| crystal | symmetry | system | theory | remark | result |
|---|---|---|---|---|---|
| cubic Al2 Au1 | Fm$\bar{3}$m, #225 | P at a vacancy trap on the Au sublattice, P next to 8 Al | r²SCAN | not checked against measurements; the lowest interstitial has a host atom off its site, which may take a high barrier to reach; in the undisturbed crystal it would dissolve less, bind to vacancies more strongly and perhaps move faster | E$_{b}$ of interstitial P to the vacancy (no ZPE, E$_{b}$ > 0 for attraction) 3.89 eV; vacancy trapping energy of interstitial phosphorus with zero-point correction (positive when trapping is favorable) 3.89 eV |
| *SiH$_{2}$CH$_{3}$ → *SiHCH$_{3}$ + *H on the Si/Ti-terminated Ti$_{5}$Si$_{3}$(0001) facet | - | - | RPBE//rev-vdW-DF2 | the program warned about an electronic state | reaction barrier measured from the adsorbed reactant 0.83 eV |
| first transition state in the aqueous oxidation of the Si-Si bond of SiH3-SiH3 (a cluster model of silicon) by H2O2 | - | 6 further explicit waters, etchant at 1 mol/L, multistep oxidation; at this point: Si-O forms and 2 H transfers | B3LYP-D4/C-PCM | - | length of the Si–Si bond to the leaving group 2.347 Å; absolute value of the imaginary frequency 78 cm⁻¹; incipient Si–O bond length 2.331 Å; angle between the forming bond and the leaving-group bond 81 degrees |
| t-phase (P42/nmc) ZrO$_{2}$(100) capacitor with shorted top and bottom Ru(0001) electrodes | - | 8 cation planes thick, clamped to the polar phase's lattice, pseudocubic indices, fourfold axis in the plane along the polar phase's long axis, hcp Ru strained to fit the film, abrupt single-domain model | LDA on r²SCAN+rVV10 geometries | not checked against measurements; the electrode is strained by up to 5.5%; the film's middle turned polar | energy relative to the same capacitor with the film in the polar phase 31 meV per formula unit |
| SnSSe(Se-Sn-S)/SnS$_{2}$, halfway between AbC AbC and AbC BcA, SnSSe on top and its atoms listed from the bottom | - | sites lettered from the bottom, anions in capitals, strained to a common lattice | rev-vdW-DF2 | not checked against measurements | electrostatic potential of the top vacuum region relative to the bottom one -258.0 mV |
| gas-phase protolysis Cu(hfac)(vtms) + CH3OH → Cu(CH3O)(vtms) + Hhfac | - | Hhfac: hexafluoroacetylacetone (enol), hfac: hexafluoroacetylacetonate, vtms: vinyltrimethylsilane, SiC5H12 | PW6B95-D3(BJ)//ωB97X-D3(BJ) | the same calculation in ωB97M-V missed its lab check on transition metals' reaction enthalpies | enthalpy of reaction at 298 K 139.0 kJ/mol |
| initially bare W(110), then modified (added Cl: 7.1 per nm²) | - | recoil ejection of WCl from the surface, kick along the outward normal to the group WCl as a whole with ligands that it shared with its neighbours, which has 10 W-W, 1 W-Cl and 2 Cl-W bonds to the surface and whose W lies 1.93 Å below the highest atom, 0.85 nm² cell at 0 K, one trajectory after a recoil of 12.68 eV | r²SCAN molecular dynamics | - | WCl displacement along the outward normal at t = 176.33 fs 3.50 Å; WCl displacement along the outward normal at t = 241.58 fs 4.02 Å; WCl displacement along the outward normal at t = 330.89 fs 4.51 Å |
| amorphous In-Ga-O with In:Ga = 3:1 | - | In atom (bonded to 6 O; 2.42 Å from the defect) at interstitial H (charge +1; as a hydroxyl; nearest metals In at 2.4 Å, In at 2.6 Å, Ga at 2.8 Å, In at 2.8 Å and In at 3.0 Å) | r²SCAN | not checked against measurements; a learned potential made the glass; includes a lasting rearrangement of the glass; without the cell's charged background, about 0.2 eV higher per unit of positive charge; with the core hole its sign may differ | initial-state contribution to the In 1s binding energy shift from the average over In atoms in the defect-free film 0.32 eV; In 1s BE shift (initial state only, same atom, defective minus pristine) 0.20 eV |
| interstitial H in amorphous In-Sn oxide (In:Sn = 5:1) | - | 155-atom sample no. 3, Fermi level at the conduction band minimum, against ½H2 | DD-PBE0 | a learned potential made the glass; the activation energy is too high, to judge by measurements on In-Ga-Zn oxides | combined formation (lowest) and long-range migration energy, E$_{f}$ + E$_{b}$, in the +1 charge state -0.04 eV |
| amorphous In-Zn-O with In:Zn = 1:3 | - | Zn atom (bonded to 4 O; 3.67 Å from the defect) at interstitial H (charge -1; as a hydroxyl; nearest metals Zn at 2.3 Å, Zn at 2.4 Å, Zn at 2.5 Å, Zn at 2.5 Å and Zn at 2.5 Å) | r²SCAN | such values missed their lab check; a learned potential made the glass; it may ionize in a larger cell; metals trap two of the electrons, and in HSE06 such forms are almost never as stable as charge +1 | QCC C_Q for Zn-67 17.7 MHz; EFG tensor asymmetry 0.42 |
| baddeleyite (ZrO$_{2}$) | - | nearest-neighbor Ga$_\text{Zr}$–Nb$_\text{Zr}$ pair, charge +1, spin 1/2, about C1 symmetry, nucleus: O with 3 Zr at 2.04 to 2.18 Å, 2.94 Å from the atom with the most spin | r²SCAN on HSE06 geometries | a lower, rearranged state exists | ¹⁷O nuclear quadrupole coupling e²Qq/h -1.02 MHz; integrated spin magnetization in the atom's Voronoi volume 0.032 electrons |
| amorphous In-Ga-O with In:Ga = 1:1 | - | In atom (bonded to 5 O; 3.10 Å from the defect) at interstitial H (charge +1; as a hydroxyl; nearest metals Ga at 2.5 Å, In at 2.7 Å, In at 2.7 Å, Ga at 2.8 Å and In at 3.1 Å) | LAK on r²SCAN geometries | such values missed their lab check, which had only other elements; a learned potential made the glass; the sign means little, as η is near 1 | ¹¹⁵In nuclear quadrupole coupling constant (C_Q) 260 MHz |
| In monomer at an A step (square microfacet) on Al(111) | - | - | transition-state theory on PBEsol with r²SCAN+rVV10's prefactor | the same calculation in r2SCAN+rVV10 missed its lab check on barriers | hopping rate per path for step descent at 25 °C 9.9e+07 s⁻¹; hopping rate per path for step descent at 100 °C 6.3e+08 s⁻¹; hopping rate per path for step descent at 250 °C 5.2e+09 s⁻¹; hopping rate per path for step descent at 400 °C 1.7e+10 s⁻¹ |
| bare Pt(111) | - | surface Pt atom (bonded to 9 Pt, and to Cl of the adsorbate; level with the adsorbate-free surface's top heavy atom; one of 6 alike) beside the adsorbed product of the step WCl4* → WCl3* + Cl* (earlier: WCl5 dissociates at its bond to Cl), coverage 0.94 per nm² | r²SCAN+rVV10 | the program warned about the relaxation's electronic state; the product may have lower forms | minimum bond distance r$_{min}$(Pt–Pt) 2.70 Å; upper end of the Pt–Pt bond-length range 3.02 Å; Pt(surface)-Cl(adsorbate) bond distance 2.50 Å |
| reaction Ru(acac)2(CO)$_{2}$* → Ru(acac)2(CO)* + CO* on Ru(0001) precovered with 12.6 Si per nm² | - | 1.59 nm² cell, acac: acetylacetonate | harmonic transition-state theory on RPBE//rev-vdW-DF2 | the surface itself rearranges; an adsorbed state may be short-lived; the layer has a lower arrangement that the search missed; the search may have missed a lower arrangement of the layer; DFT didn't follow the whole path; may be too fast, as any rise to the separated fragments isn't counted; the reactant is unbound in this method, so this means little | log₁₀ of the forward rate constant k$_{f}$ (s⁻¹) at 200 °C -4.3; log₁₀ of the forward rate constant k$_{f}$ (s⁻¹) at 300 °C -1.4; log₁₀ of the forward rate constant k$_{f}$ (s⁻¹) at 400 °C 0.5 |
| rhombohedral LaAlO$_{3}$ | R$\bar{3}$c, #167 | Er$_\text{Al}$ defect | HSE06 | - | highest stable charge state 1 e; lowest stable charge state 0.00 e |
| C diffusion along the bcc Mo Σ5[001](210) STGB | - | - | PBEsol | the same calculation in r2SCAN missed its lab check | relative stability of substitutional C (energy above the lowest-energy C state there) 0.25 eV; relative energy of interstitial C, referenced to the most stable C state there 0.00 eV |
| regular Si–O bond, near-interface, SiO$_{2}$ on Si$_{0.5}$Ge$_{0.5}$(001), strained to Si | - | 0.6 Å into the Si0.5Ge0.5 from interface 1, total charge 0, reaction: Si-O + NH3 → Si-NH2 + H-O | r²SCAN+rVV10 | one path at one site in one model; the bonds that change differ from those named; not checked against measurements | energy of the initial state with respect to the neutral site plus free NH$_{3}$ 0.03 eV; final-state energy on the reaction path, measured from the unreacted neutral site and isolated NH$_{3}$ 1.55 eV |
| homogeneous gas-phase protolytic reaction between GeCl$_{4}$ and CH$_{3}$CH$_{2}$OH producing GeCl$_{3}$OCH$_{2}$CH$_{3}$ and HCl | - | - | ωB97X-D3(BJ) | - | entropy change from separated reactants to the transition state on the singlet potential energy surface at 298 K and 1 bar -164.6 J/(mol K); ZPE correction to the singlet barrier height measured from the isolated reactants -4.9 kJ/mol |
| reaction NiCp(NO)(g) + 2 SiH3CH3(g) → NiSi2(s) + 3/4 CpH(g) + 5/8 C2H2(g) + HCN(g) + CO(g) + 41/8 H2(g) | - | - | RPBE//rev-vdW-DF2 | this method missed its lab check, putting depositions too far uphill | reaction energy without zero-point or thermal corrections 2.43 eV; ΔG$_{rxn}$ (200 °C, each gas at 1 bar) -1.49 eV; ΔG$_{rxn}$ (300 °C, each gas at 1 bar) -2.17 eV; ΔG$_{rxn}$ (400 °C, each gas at 1 bar) -2.86 eV |
| silicon–hydrogen bond cleavage by the OH⁻ ion in water for silicon modeled as a Si(SiH$_{3}$)$_{3}$-H cluster | - | 4 further explicit waters, etchant at 1 mol/L, associative path | DLPNO-CCSD(T)/CBS//B3LYP-D4 plus ωB97M-V/SMD solvation | this method missed its lab check | ΔG‡ at 25 °C (maximum rise in G from the reactants or any prior minimum) 88.9 kJ/mol; log10 of the reaction rate per bond in 1/s from the Eyring equation at 25 °C with 1 M etchant -2.8 |
| polar orthorhombic HfO$_{2}$ | Pca2$_{1}$, #29 | nearest-neighbor Mg$_\text{Hf}$–Si$_\text{Hf}$ pair, charge -1, spin 1/2, about C1 symmetry, nucleus: Si with 6 O at 1.75 to 1.89 Å, part of the defect, 1.75 Å from the atom with the most spin | r²SCAN on HSE06 geometries | this charge is never the stable one; the electron may be partly the host's own | integrated spin magnetization in the atom's Voronoi volume -0.013 electrons |
| bare RuO2(110) | - | ordered monolayer of the phosphonic acid C12H27O3P (R-PO(OH)2 → RPO3H* + H*, R = dodecyl, H* on a surface anion), 2.55 molecules per nm², 1 per cell | BEEF-vdW on rev-vdW-DF2 geometries | not checked against measurements; r2SCAN+rVV10's magnetism here may be an artefact; without spin, though the layer may be magnetic | monolayer formation energy per molecule from the uncoated substrate and the vapor (negative values favorable) -3.56 eV |
| cubic ordered ZnSe$_{0.25}$S$_{0.75}$ | P$\bar{4}$3m, #215 | Pb$_\text{Zn}$ defect, an ordered alloy | DD-RSH-CAM | - | highest stable charge state 2 e; lowest stable charge state 0.00 e |